Calculations on a Ga atom (bonded to 5 O; 2.43 Å from the defect) at interstitial H (charge -1; as a hydroxyl; nearest metals Ga at 2.4 Å, Ga at 2.4 Å, In at 2.6 Å, In at 2.7 Å and In at 2.9 Å) in amorphous InGaZnO4 cooled from the melt at 3 K/ps with r2SCAN meta-GGA (remark: not checked against measurements; a learned potential made the glass; metals trap two of the electrons, and in HSE06 such forms are almost never as stable as charge +1; without the cell's charged background, about 0.2 eV higher per unit of positive charge; with the core hole its sign may differ) yield an initial-state Ga 1s binding energy relative to the average for gallium in the defect-free film of 0.14 eV and an initial-state Ga 1s core-level binding energy shift relative to the same atom in the defect-free structure of -0.04 eV.